## (-111) HfF₄, reaction Hf(CH3)2* + F* + Al(CH3)3(g) → Hf(CH3)3* + AlF(CH3)2(g) at a top Hf atom (originally bonded to 6 F), 1.78 nm² supercell
r²SCAN+rVV10 results
remark: not checked against measurements
reaction energy of the ligand's uptake: 0.91 eV

## layered hexagonal (held flat) ZnO with Na on 16.7% of the cation sites and Ga on 16.7% of the cation sites, stress-free, one quasi-random Zn32Na8Ga8O48 cell
HSE06 on r²SCAN+rVV10 geometries results
remark: this method missed its lab check
calculated band gap (counting any defect levels): 2.23 eV

## monoclinic ZrO₂ (P2₁/c, no. 14), complex of Ga on the Zr site and a vacancy on the O sublattice, lowest-energy configuration for each charge state
HSE06 hybrid DFT results
remark: not checked against measurements
lowest principal value of the elastic dipole (positive if it expands the crystal) (charge -1, Fermi level at the valence band top): -7.3 eV
middle principal value of the elastic dipole (positive if it expands the crystal) (charge -1, Fermi level at the valence band top): -1.7 eV
highest principal value of the elastic dipole (positive if it expands the crystal) (charge -1, Fermi level at the valence band top): 0.6 eV

## non-crystalline In-Ga oxide of metal composition In:Ga = 1:2, O atom (bonded to 1 In and 3 Ga; 2.38 Å from the defect) at an O vacancy holding two H (charge 0; as two H on metals; the missing O was bonded to 1 In and 2 Ga; nearest metals Ga at 2.0 Å, Ga at 2.2 Å, In at 2.3 Å, Ga at 2.8 Å and Ga at 3.5 Å)
HSE06 on r²SCAN geometries results
remark: such values missed their lab check; a learned potential made the glass
quadrupole coupling C_Q of ¹⁷O: 1.93 MHz

## amorphous 1:3:6 indium-gallium-zinc oxide, Zn atom (bonded to 4 O at 1.89 to 2.12 Å), no defects, quench #7
r²SCAN with semicore states results
remark: such values missed their lab check; a learned potential made the glass
quadrupole coupling C_Q of ⁶⁷Zn: -23.2 MHz

## Ru_6 cluster on the clean m-WO₃(001) surface, unreacted with the surface
rev-vdW-DF2 results
remark: the same calculation in r2SCAN+rVV10 missed its lab check; may include a change of the surface itself; the flat form isn't level
energy of the heaped or upright form less the flat-lying form: -3.11 eV

## fluorinated monoclinic ZrO₂(-111) surface at a F coverage of 18.0 nm⁻², reaction Zr* + F* + HCOOH(g) → Zr(HCOO)* + HF(g) at a top Zr atom (originally bonded to 6 F; already out on the surface, 6.4 Å from its lattice site), rebuilt surface structure, A_cell = 1.33 nm²
RPBE//r²SCAN+rVV10 results
remark: not checked against measurements; includes a rearrangement of the surface; the surface has many rebuilt forms, and lower ones may exist; the surface is metastable, as it has a lower form
reaction energy of the ligand's uptake: 1.33 eV

## amorphous 3:1:1 indium-gallium-zinc oxide, O atom (bonded to 3 In; 3.35 Å from the defect) at interstitial H (charge -1; as H on metal; nearest metals In at 1.9 Å, In at 2.0 Å, Zn at 2.7 Å, Ga at 2.9 Å and In at 3.4 Å)
LAK on r²SCAN geometries results
remark: such values missed their lab check; a learned potential made the glass; usually not the lowest form at this charge
quadrupole coupling C_Q of ¹⁷O: 3.64 MHz

## gaseous Zr(OMe)4(SMe2)⁺, doublet, cation of: (dimethyl sulfide)tetramethoxozirconium
ωB97X-D3(BJ) results
Hirshfeld charge on the Zr atom: 0.87 e
least positive Hirshfeld charge on one methoxo ligand: -0.16 e
most positive Hirshfeld charge on one methoxo ligand: -0.09 e
Hirshfeld charge on the dimethyl sulfide ligand: 0.68 e
Hirshfeld spin population on the Zr atom: 0.01
lowest Hirshfeld spin population on one methoxo ligand: 0.00

## amorphous 2:3:1 indium-gallium-zinc oxide, O atom (bonded to 2 Ga at 1.84 to 1.87 Å), no defects, quench #5
r²SCAN with semicore states results
remark: such values missed their lab check; a learned potential made the glass
quadrupole coupling C_Q of ¹⁷O: 5.32 MHz

## TiSi (Pnma), Bi on Si's site, rich limits set by the pure elements or spontaneous vacancies, ignoring other compounds
r2SCAN meta-GGA results
remark: not checked against measurements
solution energy (Ti-rich, Bi from bulk Bi): 1.83 eV
solution energy (Si-rich, Bi from bulk Bi): 3.44 eV

## amorphous 3:2:1 indium-gallium-zinc oxide, O atom (neighbours Ga at 1.87 Å (which has 4 O), Zn at 1.95 Å (4 O), In at 2.07 Å (4 O); 3.2 Å from the defect) at an O vacancy (charge +2; the missing O was bonded to 1 In and 2 Ga; nearest metals In at 1.9 Å, Ga at 2.2 Å, Ga at 2.7 Å, Ga at 3.4 Å and Ga at 3.5 Å)
LAK with a full core hole on r²SCAN geometries results
remark: such values missed their lab check; a learned potential made the glass; includes a lasting rearrangement of the glass
shift of the onset of the O K-edge absorption (relative to the same atom without the defect): 0.83 eV
shift of the centroid of the O K-edge absorption (relative to the same atom without the defect): -0.40 eV

## aminated monoclinic HfO2(001), with 3.8 bridging NH2 and 3.8 bridging OH per nm², then modified (added HCl: 5.7 per nm²), recoil ejection of Cl from the surface, kick along the outward normal to the Cl atom, which has no covalent bonds to the surface and lies 0.08 Å below the highest atom, 1.06 nm² cell at 0 K, one trajectory after a recoil of 1.248 eV
r²SCAN molecular dynamics results
remark: may be off, as the trajectory didn't conserve energy well
gain in potential energy (at 20.8 fs): 0.14 eV
gain in potential energy (at 41.8 fs): 0.37 eV
gain in potential energy (at 70.3 fs): 0.49 eV
gain in potential energy (at 104.8 fs): 0.57 eV
gain in potential energy (at 136.3 fs): 0.67 eV
gain in potential energy (at 179.8 fs): 0.72 eV

## the gas-phase reaction IrH(PF3)4 → IrH(PF3)3 + PF3
a collision-limit estimate on r²SCAN-D4//PBE0-D3(BJ) results
remark: not checked against measurements
log10 of an upper bound on the high-pressure rate constant in s⁻¹ (200 °C): 0.6

## (CH₃)₃CNH₂* → CH₃C(CH₂)(CH₃)NH₂* + H* on Ru(0001) precovered with 0.6 cymene nm⁻², 1.59 nm² cell, cymene: p-cymene
harmonic transition-state theory on optB88-vdW//rev-vdW-DF2 results
remark: the same calculation in rev-vdW-DF2 missed its lab check on clean surfaces' barriers; any barrier to entering the layer is left out; may be too fast, as any rise to the separated fragments isn't counted
log10 of the reaction probability per collision from the gas (300 °C, if the layer doesn't block it): 0.0

## SiO₂ (amorphous, F coverage 4.1 nm⁻²), etch step (*O)3SiF + CH3F(g) → (*O)2SiF2 + *OCH3 (CH3F breaking the Si-O back bond), cleavage of the 1.61 Å bond of the Si initially coordinated by F at 1.56 Å and O at 1.61, 1.62 and 1.64 Å, cell area 1.45 nm²
r²SCAN+rVV10 results
remark: one edge is a state of the slab's back; one patch of a glass that a learned potential made; one site of one small amorphous model; other bonds change too; the surface is metastable, as it has a lower form
calculated gap of the thin slab with its surface states (with the products adsorbed): 6.04 eV